Computed values

PdAu6Sn (space group P-6m2) by AM05 => density of electronic states g(E) within roughly 0.4 eV on either side of the Fermi level 0.318 states/eV per atom
TiV5Sb2 (space group P-4m2), neutral vanadium vacancy (Vac_V) (site 1 of 2), 32 atoms per supercell by LDA => density of electronic states g(E) within roughly 0.4 eV on either side of the Fermi level 1.142 states/eV per atom
B2 VRu (space group Pm-3m), Sc at the vanadium position (Sc_V), 1 of 16 replaced by HSE06 => density of electronic states g(E) within roughly 0.4 eV on either side of the Fermi level 1.012 states/eV per atom
TaNi14Zn (space group P4/mmm), neutral Ta-on-Ni antisite (site 2 of 5), 32-atom cell by PBEsol => density of electronic states g(E) within roughly 0.4 eV on either side of the Fermi level 1.234 states/eV per atom, spin polarization around the Fermi energy -28.25 %, maximum site-projected spin moment 0.695 μ_B
Ca3NiCu (space group P21/m) by r2SCAN => density of electronic states g(E) within roughly 0.4 eV on either side of the Fermi level 0.531 states/eV per atom
Pt5Ni3Ge7Si (space group Pm), As at the Ge position (As_Ge) (site 7 of 7), 1 of 21 replaced by BEEF-vdW => density of electronic states g(E) within roughly 0.4 eV on either side of the Fermi level 0.330 states/eV per atom
Ta2WRu (space group Fm-3m), neutral Ru-on-W antisite, 32-atom cell by WC => density of electronic states g(E) within roughly 0.4 eV on either side of the Fermi level 0.527 states/eV per atom
AgRh5Se8 (space group F-43m) by HSE06 => density of electronic states g(E) within roughly 0.4 eV on either side of the Fermi level 0.418 states/eV per atom
HfTiS2Se2 (space group Pm) by LDA => density of electronic states g(E) within roughly 0.4 eV on either side of the Fermi level 0.240 states/eV per atom
Zr2Si (space group I4/mcm), Cr at the Zr position (Cr_Zr), 6.25% Cr doping by r2SCAN => density of electronic states g(E) within roughly 0.4 eV on either side of the Fermi level 0.533 states/eV per atom, spin polarization around the Fermi energy 8.79 %, M_tot per cell 1.224 μ_B, maximum site-projected spin moment 3.222 μ_B
Ti5Sn3 (space group P63/mcm), Rh substituting for Ti (8-fold site), 1 in 20 by rSCAN => density of electronic states g(E) within roughly 0.4 eV on either side of the Fermi level 0.887 states/eV per atom
Pt2Al3 (space group P-3m1) by PBEsol => density of electronic states g(E) within roughly 0.4 eV on either side of the Fermi level 0.184 states/eV per atom
NiV2Se6 (space group C2/m), Hf at the vanadium position (Hf_V), 1 of 6 replaced by optB88-vdW => density of electronic states g(E) within roughly 0.4 eV on either side of the Fermi level 0.382 states/eV per atom
antiperovskite PdCu3N by HSE06 (remark: doubtful: the k-points may have missed a band edge, or a crossing of bands) => density of electronic states g(E) within roughly 0.4 eV on either side of the Fermi level 0.050 states/eV per atom
CuF3 (space group Im-3) by HSE06 => density of electronic states g(E) within roughly 0.4 eV on either side of the Fermi level 0.245 states/eV per atom
Y2AuZn5 (space group P21/m), Sn at the Zn position (Sn_Zn) (6-fold site), 1 of 20 replaced by r2SCAN => density of electronic states g(E) within roughly 0.4 eV on either side of the Fermi level 0.493 states/eV per atom